Computed values

gas-phase reaction WCp2H2 → WCpH2 + Cp; a collision-limit estimate on PBE0-D3(BJ) (remark: not checked against measurements; a ground state's spin is unsure); log10 of an upper bound on the high-pressure rate constant in s⁻¹ at 200 °C -34.3; log10 of an upper bound on the high-pressure rate constant in s⁻¹ at 300 °C -24.3; log10 of an upper bound on the high-pressure rate constant in s⁻¹ at 400 °C -17.2
the gas-phase reaction Fe(CO)4(PF3) → Fe(CO)3(PF3) + CO; a collision-limit estimate on r2SCAN-D4//PBE0-D3(BJ) (remark: not checked against measurements); log10 of an upper bound on the high-pressure rate constant in s⁻¹ at 200 °C -1.2; log10 of an upper bound on the high-pressure rate constant in s⁻¹ at 300 °C 2.4
gas-phase reaction [Ca(OMe)2]2 → 2 Ca(OMe)2; a collision-limit estimate on CCSD(T)//PBE0-D3(BJ) (remark: not checked against measurements); log10 of an upper bound on the high-pressure rate constant in s⁻¹ at 200 °C -8.4; log10 of an upper bound on the high-pressure rate constant in s⁻¹ at 300 °C -3.7; log10 of an upper bound on the high-pressure rate constant in s⁻¹ at 400 °C -0.3
the gas-phase reaction PtCl → Pt + Cl; a collision-limit estimate on CCSD(T)//PBE0-D3(BJ) (remark: not checked against measurements; spin-orbit coupling is treated only roughly; a ground state's spin is unsure; the program warned about an electronic state); log10 of an upper bound on the high-pressure rate constant in s⁻¹ at 200 °C -16.9; log10 of an upper bound on the high-pressure rate constant in s⁻¹ at 300 °C -11.3; log10 of an upper bound on the high-pressure rate constant in s⁻¹ at 400 °C -7.4
gas-phase reaction ReCp(CO)2(NCMe) → ReCp(CO)(NCMe) + CO, NCMe: acetonitrile; a collision-limit estimate on CCSD(T)//PBE0-D3(BJ) (remark: not checked against measurements; a ground state's spin is unsure); log10 of an upper bound on the high-pressure rate constant in s⁻¹ at 400 °C -2.3
the gas-phase reaction LaCp2(NMe2) → LaCp2 + NMe2; a collision-limit estimate on ωB97M(2)//PBE0-D3(BJ) (remark: not checked against measurements); log10 of an upper bound on the high-pressure rate constant in s⁻¹ at 200 °C -17.4; log10 of an upper bound on the high-pressure rate constant in s⁻¹ at 300 °C -10.8; log10 of an upper bound on the high-pressure rate constant in s⁻¹ at 400 °C -6.3
the gas-phase reaction AlF3(py) → AlF3 + pyridine, py: pyridine; a collision-limit estimate on r2SCAN-D4//PBE0-D3(BJ) (remark: not checked against measurements); log10 of an upper bound on the high-pressure rate constant in s⁻¹ at 200 °C -2.1; log10 of an upper bound on the high-pressure rate constant in s⁻¹ at 300 °C 1.4
gas-phase reaction TiCp(OMe)3 → Ti(OMe)3 + Cp; a collision-limit estimate on PBE0-D3(BJ) (remark: not checked against measurements); log10 of an upper bound on the high-pressure rate constant in s⁻¹ at 200 °C -10.3; log10 of an upper bound on the high-pressure rate constant in s⁻¹ at 300 °C -4.8; log10 of an upper bound on the high-pressure rate constant in s⁻¹ at 400 °C -1.0
gas-phase reaction TiCpCl3 → TiCpCl2 + Cl; a collision-limit estimate on CCSD(T)//PBE0-D3(BJ) (remark: not checked against measurements); log10 of an upper bound on the high-pressure rate constant in s⁻¹ at 200 °C -21.9; log10 of an upper bound on the high-pressure rate constant in s⁻¹ at 300 °C -15.2; log10 of an upper bound on the high-pressure rate constant in s⁻¹ at 400 °C -10.4
gas-phase reaction Fe(CO)4(thf) → Fe(CO)3(thf) + CO, thf: tetrahydrofuran; a collision-limit estimate on r2SCAN-D4//PBE0-D3(BJ) (remark: not checked against measurements; a ground state's spin is unsure); log10 of an upper bound on the high-pressure rate constant in s⁻¹ at 200 °C 5.4; log10 of an upper bound on the high-pressure rate constant in s⁻¹ at 300 °C 7.9; log10 of an upper bound on the high-pressure rate constant in s⁻¹ at 400 °C 9.7
gas-phase reaction WCl5(NH3) → WCl5 + NH3; a collision-limit estimate on CCSD(T)//PBE0-D3(BJ) (remark: not checked against measurements; spin-orbit coupling is treated only roughly); log10 of an upper bound on the high-pressure rate constant in s⁻¹ at 200 °C 5.0; log10 of an upper bound on the high-pressure rate constant in s⁻¹ at 300 °C 7.2; log10 of an upper bound on the high-pressure rate constant in s⁻¹ at 400 °C 8.7
the gas-phase reaction TiEt(OMe)3 → Ti(OMe)3 + Et; a collision-limit estimate on CCSD(T)//PBE0-D3(BJ) (remark: not checked against measurements); log10 of an upper bound on the high-pressure rate constant in s⁻¹ at 200 °C -5.2; log10 of an upper bound on the high-pressure rate constant in s⁻¹ at 300 °C -0.8; log10 of an upper bound on the high-pressure rate constant in s⁻¹ at 400 °C 2.3
gas-phase reaction Y(SiH3)Cl2 → YCl2 + SiH3; a collision-limit estimate on CCSD(T)//PBE0-D3(BJ) (remark: not checked against measurements); log10 of an upper bound on the high-pressure rate constant in s⁻¹ at 400 °C -1.4
gas-phase reaction HfBr(OMe)3 → Hf(OMe)3 + Br; a collision-limit estimate on r2SCAN-D4//PBE0-D3(BJ) (remark: not checked against measurements); log10 of an upper bound on the high-pressure rate constant in s⁻¹ at 200 °C -31.9; log10 of an upper bound on the high-pressure rate constant in s⁻¹ at 300 °C -23.2; log10 of an upper bound on the high-pressure rate constant in s⁻¹ at 400 °C -17.1